Calculated properties

r2SCAN run on A15 Nb3Ir, (1 0 0) slab finished: surface energy γ = 2.76 J/m2
r2SCAN run on Al2Sn(BO3)2F2 [I41/amd, #141], (1 0 1) slab (remark: may be polar) finished: surface energy γ = 0.92 J/m2
r2SCAN+rVV10 run on Cs2SiS3 [C2/m], (11-1) surface finished: surface energy γ = 0.23 J/m2
r2SCAN run on brownmillerite-type Sr2In2O5, (1 1 0) slab finished: surface energy γ = 1.26 J/m2
r2SCAN run on LaAlTeO6 [P312], (11-22) surface finished: surface energy γ = 1.22 J/m2
r2SCAN run on La3Ni2Ga2 [Pbcm], (100) surface, no spin finished: surface energy γ = 0.86 J/m2
r2SCAN run on K2FeC4O4 [Fddd, #70], (0 1 1) slab, spin-paired calculation (remark: perhaps lowered by a distortion) finished: surface energy γ = 0.17 J/m2
r2SCAN run on Er3Si5 [P-62m, #189], (10-10) slab finished: surface energy γ = 0.99 J/m2
r2SCAN run on SrGd2BeO5 [Pnma, #62], (4 1 0) slab finished: surface energy γ = 0.99 J/m2
r2SCAN run on Nb8Rh [R-3, #148], (10-10) slab finished: surface energy γ = 2.33 J/m2
r2SCAN+rVV10 run on TaNiB2 [Pnma, #62], (2 0 1) slab, spin-paired calculation finished: surface energy γ = 3.42 J/m2
r2SCAN+rVV10 run on Ni8GaAs2 [Immm, #71], (0 0 1) slab, spin-paired calculation finished: surface energy γ = 1.88 J/m2